When the (11-20) facet of MgZnTe2 (space group P3m1) (slab thickness = 6.6 Å) is calculated with HSE06@PBE, the ionisation energy is 6.1 eV.